{"formula": "bare NiAl(110) following chlorine adsorption, 1.1 × 10¹⁴ cm⁻² Cl added", "case": "removal of one surface atom as Ni(g), 0.92 nm² cell", "xc": "r2SCAN+rVV10", "remark": "not checked against measurements; an upper bound", "removal energy at the easiest site found, with any ligands taken from the surface [eV]": 5.46}
{"formula": "rearranged form of amorphous InGaZnO4 with OH, after replacing 6.9 OH per nm² by Cl", "case": "removal of one surface atom as GaCl3(g), 1.16 nm² cell", "xc": "r2SCAN+rVV10", "remark": "not checked against measurements; a rebuilt layer, which a real surface needn't reach; an upper bound; one patch of a glass that a learned potential made", "removal energy at the easiest site found, with any ligands taken from the surface [eV]": 4.41}